Within PBEsol on HSE06 bands + SOC, holes in the valence band of ZnO is found to have a drift mobility at 300 K (a) of 22 cm²/(V s) and a drift mobility at 300 K (c) of 13 cm²/(V s).

Mobile electrons in MgZnO2 [Pmc2_1] was studied in PBEsol on HSE06 bands, where its drift mobility at 300 K equals 180 cm²/(V s), its weighted mobility at 300 K equals 32 cm²/(V s), its diffusion coefficient at 300 K equals 4.7 cm²/s, its momentum relaxation time at 300 K equals 34 fs, its acoustic branches share of resistance to nearest 5 percent equals 35 and its modelled highest power factor at 300 K equals 4.3 μW/(cm K²).